Simulation summary

| crystal | space group | case | functional | remark | result |
|---|---|---|---|---|---|
| Ba4AsCl5 | Immm, no. 71 | - | optB86b-vdW | doubtful | harmonic average of the effective mass of holes over crystal directions 2.573 m_0 |
| ZrMoS4 | Cm | - | GFN1-xTB (tight binding) | doubtful: it relaxed to a cell whose proportions differ from the given one's by over 8% | calculated direct band gap 0.230 eV |
| Zr3NbGa2N2 | P3m1 | - | DFT-PBEsol | - | lowest Γ-point phonon frequency excluding acoustic modes (imaginary reported as negative) 75.67 cm⁻¹ |
| NaLuS2 | R-3m | +3% biaxial strain in the (0001) plane, other dimensions held | AM05 | - | strain energy per atom 15.58 meV atom⁻¹; direction-averaged in-plane stress σip (positive for tension) 3.716 GPa |
| NiPt5Fe2 intermetallic | I4/mmm, no. 139 | -2.4% biaxial strain in the (001) plane | HISS | - | average DOS within approximately ±0.2 eV of the Fermi level 0.298 states/eV per atom; spin polarization near the Fermi level 6.05 %; highest spin moment of any atom 3.602 Bohr magnetons; strain energy per atom 14.81 meV atom⁻¹; direction-averaged in-plane stress σip (positive for tension) -6.887 GPa |
| H6S2IBr | R3m | - | rev-vdW-DF2 | - | mean atomic volume 17 Å3/atom |
| InGa2BAs3P | Cm | - | DFT-r2SCAN | - | lattice parameter a 13.00 Å; b-axis length 3.883 Å; unit-cell edge length c 6.754 Å; D_calc 5.141 g/cm^3; nearest-neighbor distance averaged over all atoms 2.268 Å; lattice parameter β (conventional cell) 99.37 degrees |
| Ba4AsTe2I | I4/mmm, no. 139 | - | DFT-PBEsol | - | formation enthalpy -1.7 eV/atom |